Calculated properties

crystal	method	remark	result
single adatom of Ni at a step of type A (square microfacet) on Pd(111)	transition-state theory on r2SCAN+rVV10 with PBEsol's prefactor	this method missed its lab check on barriers; the slab's magnetism may be an artefact	rate per path of hopping on the terrace (25 °C) 5.7e+09 s⁻¹; rate per path of hopping on the terrace (100 °C) 2e+10 s⁻¹; rate per path of hopping on the terrace (250 °C) 8.2e+10 s⁻¹
single Cr adatom at a close-packed step on vicinal Ir(100)	transition-state theory on PBEsol with r2SCAN+rVV10's prefactor	the same calculation in r2SCAN+rVV10 missed its lab check on barriers	rate per path of hopping on the terrace (25 °C) 0.0043 s⁻¹; rate per path of hopping on the terrace (100 °C) 4.4 s⁻¹; rate per path of hopping on the terrace (250 °C) 12000 s⁻¹; rate per path of hopping on the terrace (400 °C) 980000 s⁻¹
a single Pt adatom at a B step (with a triangular microfacet) of Zr(0001)	transition-state theory on PBEsol	the same calculation in r2SCAN+rVV10 missed its lab check on barriers	rate per path of hopping on the terrace (25 °C) 3.9e+07 s⁻¹; rate per path of hopping on the terrace (100 °C) 3.6e+08 s⁻¹; rate per path of hopping on the terrace (250 °C) 4.5e+09 s⁻¹; rate per path of hopping on the terrace (400 °C) 1.8e+10 s⁻¹
a single Al adatom at a close-packed step of Au(100)	transition-state theory on r2SCAN+rVV10	this method missed its lab check on barriers	rate per path of hopping on the terrace (25 °C) 0.00020 s⁻¹; rate per path of hopping on the terrace (100 °C) 0.43 s⁻¹; rate per path of hopping on the terrace (250 °C) 2700 s⁻¹; rate per path of hopping on the terrace (400 °C) 350000 s⁻¹
single Pd adatom at a close-packed step on vicinal Ni(100)	transition-state theory on RPBE	the same calculation in r2SCAN+rVV10 missed its lab check on barriers	rate per path of hopping on the terrace (25 °C) 42 s⁻¹; rate per path of hopping on the terrace (100 °C) 6200 s⁻¹; rate per path of hopping on the terrace (250 °C) 1.9e+06 s⁻¹; rate per path of hopping on the terrace (400 °C) 4.4e+07 s⁻¹
single Cr adatom at a close-packed step on vicinal Al(100)	transition-state theory on PBEsol with r2SCAN+rVV10's prefactor	the same calculation in r2SCAN+rVV10 missed its lab check on barriers	rate per path of hopping on the terrace (25 °C) 3.3 s⁻¹; rate per path of hopping on the terrace (100 °C) 890 s⁻¹; rate per path of hopping on the terrace (250 °C) 530000 s⁻¹; rate per path of hopping on the terrace (400 °C) 1.9e+07 s⁻¹
a single Ti adatom at an A step (with a square microfacet) of Os(0001)	transition-state theory on PBEsol with r2SCAN+rVV10's prefactor	the same calculation in r2SCAN+rVV10 missed its lab check on barriers	rate per path of hopping on the terrace (25 °C) 710000 s⁻¹; rate per path of hopping on the terrace (100 °C) 1.6e+07 s⁻¹; rate per path of hopping on the terrace (250 °C) 5.5e+08 s⁻¹; rate per path of hopping on the terrace (400 °C) 4e+09 s⁻¹
single adatom of Ni at a step of type A (square microfacet) on Cu(111)	transition-state theory on RPBE with r2SCAN+rVV10's prefactor	the same calculation in r2SCAN+rVV10 missed its lab check on barriers; only a scale, as the barrier is under 3 kT	rate per path of hopping on the terrace (25 °C) 2.4e+11 s⁻¹; rate per path of hopping on the terrace (100 °C) 3.7e+11 s⁻¹; rate per path of hopping on the terrace (250 °C) 6.2e+11 s⁻¹; rate per path of hopping on the terrace (400 °C) 8.1e+11 s⁻¹
a single Ni adatom at a B step (with a triangular microfacet) of Ru(0001)	transition-state theory on PBEsol	the same calculation in r2SCAN+rVV10 missed its lab check on barriers	rate per path of hopping on the terrace (25 °C) 2.6e+07 s⁻¹; rate per path of hopping on the terrace (100 °C) 2.7e+08 s⁻¹; rate per path of hopping on the terrace (250 °C) 4.1e+09 s⁻¹; rate per path of hopping on the terrace (400 °C) 1.8e+10 s⁻¹
single Zr atom adsorbed at the B step edge (triangular microfacet) of Ti(0001)	transition-state theory on PBEsol	the same calculation in r2SCAN+rVV10 missed its lab check on barriers; only a scale, as the barrier is under 3 kT	rate per path of hopping on the terrace (25 °C) 5.3e+10 s⁻¹; rate per path of hopping on the terrace (100 °C) 9.7e+10 s⁻¹; rate per path of hopping on the terrace (250 °C) 1.9e+11 s⁻¹; rate per path of hopping on the terrace (400 °C) 2.8e+11 s⁻¹
single adatom of Ag at a step of type A (square microfacet) on Rh(111)	transition-state theory on r2SCAN+rVV10 with PBEsol's prefactor	this method missed its lab check on barriers; the slab's magnetism may be an artefact; only a scale, as the barrier is under 3 kT	rate per path of hopping on the terrace (100 °C) 8.4e+10 s⁻¹; rate per path of hopping on the terrace (250 °C) 1.8e+11 s⁻¹; rate per path of hopping on the terrace (400 °C) 2.9e+11 s⁻¹
a single Ag adatom at an A step (with a square microfacet) of Pt(111)	transition-state theory on r2SCAN+rVV10 with PBEsol's prefactor	this method missed its lab check on barriers; the slab's magnetism may be an artefact; only a scale, as the barrier is under 3 kT	rate per path of hopping on the terrace (250 °C) 9.1e+10 s⁻¹; rate per path of hopping on the terrace (400 °C) 1.7e+11 s⁻¹
single adatom of Hf at a step of type A (square microfacet) on Ag(111)	transition-state theory on PBEsol with r2SCAN+rVV10's prefactor	the same calculation in r2SCAN+rVV10 missed its lab check on barriers; the adatom is metastable, as it's lower once it enters or rearranges the surface; only a scale, as the barrier is under 3 kT	rate per path of hopping on the terrace (25 °C) 1.1e+11 s⁻¹; rate per path of hopping on the terrace (100 °C) 1.9e+11 s⁻¹; rate per path of hopping on the terrace (250 °C) 3.3e+11 s⁻¹; rate per path of hopping on the terrace (400 °C) 4.5e+11 s⁻¹
a single Ag adatom at a close-packed step of Nb(110)	transition-state theory on RPBE with PBEsol's prefactor	the same calculation in r2SCAN+rVV10 missed its lab check on barriers; the slab's magnetism may be an artefact	rate per path of hopping on the terrace (25 °C) 2.3e+08 s⁻¹; rate per path of hopping on the terrace (100 °C) 1.3e+09 s⁻¹; rate per path of hopping on the terrace (250 °C) 8.7e+09 s⁻¹; rate per path of hopping on the terrace (400 °C) 2.5e+10 s⁻¹
single Ru atom adsorbed at the B step edge (triangular microfacet) of Re(0001)	transition-state theory on PBEsol with r2SCAN+rVV10's prefactor	the same calculation in r2SCAN+rVV10 missed its lab check on barriers	rate per path of hopping on the terrace (25 °C) 7700 s⁻¹; rate per path of hopping on the terrace (100 °C) 430000 s⁻¹; rate per path of hopping on the terrace (250 °C) 4.3e+07 s⁻¹; rate per path of hopping on the terrace (400 °C) 5.5e+08 s⁻¹